Simulation summary

With r2SCAN meta-GGA, we obtain for Ba1 Cu2 O4 Sr1 [Amm2] an electron DOS effective mass of 11 mₑ, a CB effective density of states at 300 K of 9e+20 per cm³, an E(next same-spin CB) − E(lowest CB) of 0.27 eV, a hole effective mass of 0.89 mₑ, a m*_DOS,h of 5.9 mₑ and an effective density of states in the valence band at 300 K of 3.6e+20 per cm³.
With r2SCAN meta-GGA, we obtain for Mo2 Ta6 Ti1 [C2/m] a titanium 3d density of states at the Fermi energy per eV per titanium atom of 0.99, a tantalum 5d density of states at the Fermi energy per eV per tantalum atom of 0.87 and a molybdenum 4d density of states at the Fermi energy per eV per molybdenum atom of 0.61.
Calculations on Ag1 Ba6 N1 [R-3] with r2SCAN meta-GGA yield a local magnetic moment on Ag of 0.06 Bohr magnetons and a local magnetic moment on N of 0.03 Bohr magnetons.
With r2SCAN+rVV10, we obtain for Ca1 Se2 Sn1 [P4/nmm] an average Bader charge of Ca of 1.50 e, an average Bader charge of Sn of 0.93 e and an average Bader charge of Se of -1.21 e.
Calculations on Eu1 H6 K1 Mn1 [F-43m] with r2SCAN meta-GGA yield an energy separation to the next valence band of the same spin of 0.00 eV and an absolute VBM↑–VBM↓ separation of 1.56 eV.
Calculations on Au11 Cu1 Sr1 [C2/m] with r2SCAN meta-GGA yield an unscreened Drude plasma frequency ħω_p of 5.18 eV, a minimum Drude plasma frequency over polarization directions of 4.66 eV, a Q_LSP (−ε′/ε″) at 633 nm of 1.0, a solar-weighted absorptance of an optically thick sample of 30 %, a visible transmittance T_vis at a film thickness of 10 nm of 39 % and a hyperbolic bandwidth of 0.00 eV.
With r2SCAN meta-GGA, we obtain for Ga1 Sb6 Zr10 [P-31m] a Drude plasma energy ħΩ_p of 2.42 eV, an rms electron group velocity at EF of 3.16 ×10⁵ m/s, a figure of merit ρ0λ of 30.0 ×10⁻¹⁶ Ω m², a minimum unscreened plasma frequency of 1.76 eV, a largest principal value of ωp of 3.37 eV and a ρλ along the most favorable axis of 16.8 ×10⁻¹⁶ Ω m².
Calculations on ZnCoF5 [C2/c] with r2SCAN+U (remark: elastically unstable) yield a density of 4.29 g/cm³.
Calculations on CaHfAu2 [P4/mmm] with r2SCAN meta-GGA yield a spectral reflectance R(λ) at 450 nm of 39 %, a spectral reflectance R(λ) at 550 nm of 44 %, a spectral reflectance R(λ) at 633 nm of 48 % and a spectral reflectance R(λ) at 650 nm of 50 %.
Calculations on C8HCsN4O2 [P-1] with HSE06 hybrid DFT yield a calculated smallest direct band-gap energy Eg,dir of 2.46 eV and a calculated band gap including spin-orbit coupling of 2.43 eV.
Calculations on Ge4 Nb3 Sc2 [Pnma] with r2SCAN meta-GGA yield a germanium 4p occupation number per atom of 3.0 and a Ge 4p-band center vs. EF (occupied states) of -3.12 eV.
Calculations on the 119Sn Mössbauer spectrum of Bi2 Pd9 Sn1 [P4/mmm] with r2SCAN meta-GGA yield a Sn Mössbauer isomer shift with respect to CaSnO3 or SnO2 of 1.66 mm/s, a tin quadrupole splitting Δ of 0.16 mm/s, a Sn-site Vzz of -1.92 ×10²¹ V/m² and an asymmetry parameter η of the Sn EFG tensor of 0.00.
Calculations on Nb1 Ni1 Se5 [Cmcm] with r2SCAN+rVV10 yield a cell volume per atom of 21.3 Å³/atom.
With r2SCAN meta-GGA, we obtain for La2CuAl [P21/m] a lanthanum 5d occupation number per atom of 2.3, a La 5d-band center vs. EF (occupied states) of -1.46 eV, a lanthanum 4f occupation number per atom of 0.1, a La 4f-band center vs. EF (occupied states) of -1.26 eV, a copper 3d occupation number per atom of 9.7 and a Cu 3d-band center vs. EF (occupied states) of -3.39 eV.
With r2SCAN meta-GGA, we obtain for Co4 Sc1 Sn1 [F-43m] a Sc-site Vzz of 0.00 ×10²¹ V/m², a Co-site Vzz of -4.67 ×10²¹ V/m², an asymmetry parameter η of the Co EFG tensor of 0.00, a modulus of the cobalt nuclear quadrupole coupling e²Qq/h of 47.4 MHz, a Co NQR frequency ν_NQR (highest line) of 10.2 MHz and a Sn-site Vzz of 0.00 ×10²¹ V/m².
Calculations on Ga1 Mn2 Ti3 [P4/mmm] with r2SCAN meta-GGA yield an interband contribution to ε2 at 0.5 eV of 21, an interband contribution to ε2 at 0.75 eV of 26, an interband contribution to ε2 at 1 eV of 28, an interband contribution to ε2 at 1.25 eV of 21, an interband contribution to ε2 at 1.5 eV of 21 and an interband contribution to ε2 at 2 eV of 33.